First-principles data

According to LAK, a sheet of HfSnS2SeTe (remark: doubtful: it includes the strain energy of another functional's geometry) has a mixing energy relative to isostructural Sn2S2SeTe and Hf2S2SeTe sheets of 26.21 meV atom⁻¹.